Calculations on LiCoPO4 (C2/c) with r²SCAN+U yield an electron mass (at 3° from the normal to the ab plane) of 17 m_e.

Calculations on SnNbS2 (P-6m2) with r2SCAN yield an interband ε2 (0.5 eV) of 16, an interband ε2 (0.75 eV) of 4.8, an interband ε2 (1 eV) of 11, an interband ε2 (1.25 eV) of 16, an interband ε2 (1.5 eV) of 13 and an interband ε2 (2 eV) of 13.

With r2SCAN, we obtain for Ba3Ca2Mg3 (Immm) a plasma frequency of 2.53 eV, a rms Fermi velocity of 3.73 ×10⁵ m/s, a resistivity times mean free path of 31.7 ×10⁻¹⁶ Ω m², a lowest plasma frequency of 2.20 eV, a highest plasma frequency of 3.00 eV and a resistivity times mean free path along best axis of 23.2 ×10⁻¹⁶ Ω m².

Calculations on ScTa3Fe8 (R3m) with r2SCAN yield a states at Fermi level with spin-orbit coupling of 0.78 per eV per atom and a cohesive energy with spin-orbit coupling of 5.39 eV/atom.

Calculations on Y6InSe3S2 (C2/m) with r2SCAN yield a field gradient Vzz (In) of 13.0 ×10²¹ V/m², a field gradient's asymmetry (In) of 0.12, a quadrupole coupling size (In) of 243 MHz, a highest NQR line (In) of 40.4 MHz, a field gradient Vzz (S) of 0.76 ×10²¹ V/m² and a field gradient's asymmetry (S) of 0.95.

With r2SCAN, we obtain for SrLa2MgRu (P4/mmm) a states at the Fermi level per eV per atom of its element (Sr 4d) of 0.71, a states at the Fermi level per eV per atom of its element (La 5d) of 0.60, a states at the Fermi level per eV per atom of its element (La 4f) of 0.068 and a states at the Fermi level per eV per atom of its element (Ru 4d) of 0.38.

Calculations on Rb3Pr2SmSe6 (C2/m) with r²SCAN+rVV10 yield a formation energy of -2.02 eV/atom.

Calculations on Ca3Au4Al7 (C2/m) with r2SCAN yield an elastic constant (C11) of 152 GPa, an elastic constant (C12) of 52.3 GPa, an elastic constant (C13) of 46.6 GPa, an elastic constant (C22) of 159 GPa, an elastic constant (C23) of 68.5 GPa and an elastic constant (C33) of 128 GPa.